Simulation summary

PET-OMat-S (machine-learned potential) predicts that a platinum-for-niobium substitution (Pt<sub>Nb</sub>) (next to 2 Au and 12 Nb) in Nb<sub>3</sub>Au<sub>2</sub> (space group #139) (1 in 15) has a substitution energy of 0.06 eV.
HSE06 hybrid DFT gives a (10-10)-oriented film of Mg<sub>3</sub>Y<sub>3</sub>Ir<sub>2</sub>Au (about 13 Å thick (on the ordered crystal's own axes)) a mean density of states in a window of roughly ±0.2 eV centred on E<sub>F</sub> of 0.511 states/eV per atom.
MACE-MPA-0 (machine-learned potential) gives CuNi3O4 (space group Fmmm) an arithmetic mean of the Voigt and Reuss shear moduli of 34.72 GPa, a Young's modulus (Voigt–Reuss–Hill average) of 94.13 GPa, an ω<sub>max</sub>(Γ) of the simulation cell of 488.1 cm-1, an E<sub>mix</sub> (ref. CuO and NiO, both P42/mmc) of -37.36 meV atom⁻¹, a ν<sub>VRH</sub> of 0.356 and a speed of sound (longitudinal, polycrystalline) of 5.189 km s⁻¹.
r2SCAN+D3(BJ) gives a neutral phosphorus-on-gallium antisite defect (P<sub>Ga</sub>) (site 5 of 8) in ordered GaP<sub>0.375</sub>As<sub>0.625</sub> (space group #160) (48-atom cell, from the pure elements) an E<sub>form</sub> of 3.06 eV.
PET-OMat-S (machine-learned potential) predicts that a zirconium-for-molybdenum substitution (Zr<sub>Mo</sub>) (6-fold site) in Mo<sub>5</sub>Si<sub>3</sub> (space group #15) (1 in 20) has a substitution energy of 0.29 eV.
r2SCAN meta-GGA predicts that rock salt HfC has a cell parameter a of 4.634 Å. As measured, it has a = 4.646 Å (NaCl type).
DFT (PBEsol) predicts that Ti<sub>3</sub>Ir (space group #225) (remark: without LO-TO splitting) has a highest Γ-point phonon frequency of 233 cm-1.
r2SCAN meta-GGA gives a neutral iron-on-vanadium antisite defect (Fe<sub>V</sub>) in V<sub>2</sub>FePt<sub>6</sub> (space group #189) (27-atom cell) (remark: not the ground state; doubtful) a mean density of states in a window of roughly ±0.4 eV centred on E<sub>F</sub> of 0.697 states/eV per atom, a spin polarization P close to the Fermi level of -21.35 %, a M<sub>tot</sub> per cell of 10.11 μB and a largest local spin magnetic moment μ<sub>spin</sub> of 3.224 μB.
DFT (PBEsol) predicts that a bismuth-for-antimony substitution (Bi<sub>Sb</sub>) (site 1 of 2) in MnCoSb (space group #225) (1 in 8) has a mean density of states in a window of roughly ±0.4 eV centred on E<sub>F</sub> of 0.476 states/eV per atom, a spin polarization P close to the Fermi level of 16.06 %, a M<sub>tot</sub> per cell of 29.99 μB and a largest local spin magnetic moment μ<sub>spin</sub> of 3.535 μB.
r2SCAN meta-GGA predicts that Sc<sub>3</sub>Pt<sub>4</sub>In (space group #166) has a cell parameter a of 4.625 Å and a unit-cell parameter c of 22.91 Å.
r2SCAN meta-GGA gives the (11-20) surface of Ru2IrCo (space group P-6m2) (4.0 Å film) a workfunction of 4.56 eV.
HSE06 hybrid DFT gives an antimony-for-tantalum substitution (Sb<sub>Ta</sub>) in a sheet of TaSe<sub>2</sub> (1 in 12) (remark: doubtful: it includes the strain energy of another functional's geometry) a substitution energy of 2.64 eV.
MACE-MPA-0 (machine-learned potential) gives a selenium-for-silicon substitution (Se<sub>Si</sub>) (site 1 of 2) in β-B<sub>3</sub>Si (1 in 16) a substitution energy of -0.28 eV.
GW (G0W0@r2SCAN) gives a (111)-oriented Mg<sub>2</sub>C surface (space group #225) (15.7 Å film) a calculated band-gap energy of 1.71 eV.
DFT (PBEsol) gives Hf<sub>4</sub>IrAu (space group #123) an incompressibility of 159 GPa.
DFT (PBEsol) gives P substituting for As in Cu3AsS4 (space group P-43m) (1 in 4) a substitution energy of -0.40 eV.
r2SCAN meta-GGA predicts that a tin-for-antimony substitution (Sn<sub>Sb</sub>) in double perovskite Ba<sub>2</sub>YSbO<sub>6</sub> (space group #225) (1 in 4) has a substitution energy of 2.03 eV.
DFT (PBEsol) predicts that MgY<sub>5</sub>Sc<sub>4</sub> (space group #123) has a mean density of states in a window of roughly ±0.4 eV centred on E<sub>F</sub> of 1.542 states/eV per atom.
r2SCAN+D3(BJ) gives a 2D sheet of VNICl<sub>3</sub> (space group #2) (2 layers) (remark: doubtful) a hole effective mass (harmonic mean over directions) of 1.986 m_0.
r2SCAN meta-GGA gives a silicon-for-gallium substitution (Si<sub>Ga</sub>) (site 4 of 7) in Ga<sub>7</sub>N<sub>3</sub>P<sub>4</sub> (space group #8) (1 in 21) a calculated energy of the lowest unoccupied state relative to the highest occupied state of 0.000 eV.
r2SCAN meta-GGA gives a copper-for-nickel substitution (Cu<sub>Ni</sub>) (3-fold site) in Ti<sub>4</sub>NbNi<sub>3</sub>Ge<sub>4</sub> (space group #6) (1 in 6) a substitution energy of 0.52 eV.
r2SCAN meta-GGA predicts that FeMn<sub>3</sub>Co<sub>2</sub>Pt<sub>4</sub> (space group #38) (remark: not the ground state) has a volume per atom of 14.1 Å³/atom.
HSE06 hybrid DFT predicts that BeP<sub>2</sub> (space group #15) has a calculated max. energy gap near E<sub>F</sub> of 1.545 eV and a calculated energy of the lowest unoccupied state relative to the highest occupied state of 1.545 eV.
r2SCAN meta-GGA gives a (001)-oriented Sr<sub>3</sub>SeTe<sub>2</sub> surface (space group #71) (20.6 Å film) a calculated band-gap energy of 1.76 eV.
DFT (PBEsol) predicts that the (100) surface of BaMg2AgGa (space group I4mm) (7.0 Å film) (remark: doubtful) has a mean density of states in a window of roughly ±0.2 eV centred on E<sub>F</sub> of 0.839 states/eV per atom.
DFT-LDA gives a sheet of PtTeSe4 (space group C2/m) (3 layers) a cleavage energy of 0.50 J/m².
r2SCAN meta-GGA predicts that a (110)-oriented GaTaO<sub>4</sub> surface (space group #109) (11.6 Å film) has a calculated lowest direct bandgap of 3.299 eV.
HSE06 hybrid DFT predicts that a (100)-oriented CrAs<sub>2</sub> surface (space group #36) (9.1 Å film) (remark: doubtful) has a workfunction of 4.43 eV.
DFT (PBEsol) gives a neutral tin vacancy (V<sub>Sn</sub>) in RuSn (space group #221) (32-atom cell, Sn-rich) (remark: doubtful) an E<sub>form</sub> of 1.81 eV.
HSE06 hybrid DFT gives a neutral carbon vacancy (V<sub>C</sub>) (next to 4 Si) in Ti<sub>2</sub>Si<sub>3</sub>C<sub>5</sub> (space group #44) (50-atom cell) a calculated max. energy gap near E<sub>F</sub> of 0.911 eV and a calculated energy of the lowest unoccupied state relative to the highest occupied state of 0.000 eV.
PET-OMat-S (machine-learned potential) predicts that ordered Cd<sub>0.8</sub>Zn<sub>0.2</sub>S (space group #82) has an elastic modulus C<sub>44</sub> of 29.11 GPa, a ν<sub>VRH</sub> of 0.337, a speed of sound (longitudinal, polycrystalline) of 4.289 km s⁻¹, a speed of sound (shear waves, polycrystal) of 2.128 km s⁻¹ and a Debye temperature from elastic constants of 243.8 K.
DFT-LDA predicts that a sulfur-for-boron substitution (S<sub>B</sub>) in CrB-type NiB (1 in 12) (remark: doubtful: it includes the strain energy of another functional's geometry) has a substitution energy of 2.72 eV.